Simulation summary

Crystal	Case	Functional	Remark	Result
N_O defect in a-In-Ga-O (In/Ga = 1/2)	O site, originally CN = 3 with r(O–Ga) = 1.94, 1.97 Å and r(O–In) = 2.19 Å	DD-PBE0	a learned potential made the glass; not checked against measurements, and a related check on crystals missed; one site in one model	incorporation energy of ½N2 into the O vacancy (initial charge +2, final charge -1, Fermi energy at the CBM, negative if exothermic) 0.14 eV
F on O's site in amorphous In-Ga-Zn oxide (In:Ga:Zn = 1:4:1)	at an O site originally bonded to Ga at 1.82 Å, Ga at 2.03 Å, Ga at 2.18 Å, In at 2.34 Å	r2SCAN meta-GGA	a learned potential made the glass; not checked against measurements; one site in one model	incorporation energy of ½F2 into the O vacancy (initial charge 0, final charge +1, Fermi energy at the CBM, negative if exothermic) -4.57 eV; incorporation energy of ½F2 into the O vacancy (initial charge +2, final charge +1, Fermi energy at the CBM, negative if exothermic) -4.77 eV
Cl on O's site in amorphous In-Ga-Zn oxide (In:Ga:Zn = 1:1:2)	at an O site originally bonded to Zn at 1.93 Å, Zn at 2.01 Å, In at 2.08 Å, Zn at 2.11 Å	HSE06 (relaxed in HSE06)	a learned potential made the glass; not checked against measurements; one site in one model; includes a lasting rearrangement of the glass	incorporation energy of ½Cl2 into the O vacancy (initial charge 0, final charge +1, Fermi energy at the CBM, negative if exothermic) -1.48 eV
Cl on O's site in amorphous In-Ga oxide (In:Ga = 3:1)	mean over sites	r2SCAN meta-GGA	a learned potential made the glass; not checked against measurements	incorporation energy of ½Cl2 into the O vacancy (initial charge +2, final charge +1, Fermi energy at the CBM, negative if exothermic) -1.14 eV
F occupying the oxygen site in amorphous 1:3:2 In-Ga-Zn oxide	O site, originally CN = 3 with r(O–Ga) = 1.82, 1.88 Å and r(O–Zn) = 1.94 Å	r2SCAN meta-GGA	a learned potential made the glass; not checked against measurements; one site in one model	incorporation energy of ½F2 into the O vacancy (initial charge 0, final charge +1, Fermi energy at the CBM, negative if exothermic) -4.34 eV
F_O defect in a-Ga-Zn-O (Ga/Zn = 1/2)	averaged over 4 sites where the replaced O was coordinated by 1 Ga and 3 Zn	HSE06 hybrid DFT	a learned potential made the glass; not checked against measurements	incorporation energy of ½F2 into the O vacancy (initial charge 0, final charge +1, Fermi energy at the CBM, negative if exothermic) -3.98 eV; incorporation energy of ½F2 into the O vacancy (initial charge +2, final charge +1, Fermi energy at the CBM, negative if exothermic) -4.77 eV
N_O defect in a-Ga-Zn-O (Ga/Zn = 5/1)	O site originally coordinated by three Ga atoms at 1.84, 1.88 and 1.90 Å	DD-PBE0	a learned potential made the glass; not checked against measurements, and a related check on crystals missed; one site in one model	incorporation energy of ½N2 into the O vacancy (initial charge 0, final charge -1, Fermi energy at the CBM, negative if exothermic) -1.75 eV; incorporation energy of ½N2 into the O vacancy (initial charge +2, final charge -1, Fermi energy at the CBM, negative if exothermic) -4.41 eV
N occupying the oxygen site in amorphous 4:1:1 In-Ga-Zn oxide	at an O position whose bonds to In were 2.05, 2.18, 2.26 and 2.46 Å long before the defect was created	DD-PBE0	a learned potential made the glass; not checked against measurements, and a related check on crystals missed; one site in one model	incorporation energy of ½N2 into the O vacancy (initial charge +2, final charge -1, Fermi energy at the CBM, negative if exothermic) 1.58 eV